Simulation summary

Crystal; Case; Functional; Remark; Activation barrier (from the adsorbed state) [eV]; Transition-state energy (relative to the separated reactants) [eV]; Reverse barrier (from the adsorbed products) [eV]
Si(111):H with one H per top Si; etch step (*Si)SiCl3 + HF(g) → *SiH + SiCl3F(g) (HF breaking the last Si-Si back bond), 1.15 nm² surface cell; HSE06-D3(BJ)//r2SCAN+rVV10; r2SCAN+rVV10 missed its lab check on barriers; 2.03; 1.84; 2.70